First-principles data

Task: estimate the r²SCAN result for H bound to the W vacancy in cubic tungsten mononitride (WN) (Pm3̄m) (H coordinated to 3 W, host N in off-lattice positions).
Answer: Bader charge on H -0.49 e and volume of the H atom's Bader basin 7.1 Å^3

Task: estimate the r²SCAN result for H at an interstitial site in a-InGaZnO₄ (charge state 0, H bonded to Zn (1.98 Å), closest O 2.37 Å away from H) (remark: a learned potential made the glass).
Answer: Bader charge on H -0.10 e

Q: What does r²SCAN give for an O vacancy capturing one H in amorphous Ga-Zn-O (Ga:Zn = 1:1) (Zn–H–Zn bridge in charge state 0, bonds of 1.62 and 1.70 Å, min. H···O separation 2.59 Å) (remark: a learned potential made the glass)?
A: The Bader charge on H is -0.39 e.

Q: What does r²SCAN give for H trapped at a vacancy of C in NbC (Fm-3m) (H next to 6 Nb)?
A: The Bader charge on H is -0.68 e and the volume of the H atom's Bader basin is 6.7 Å^3.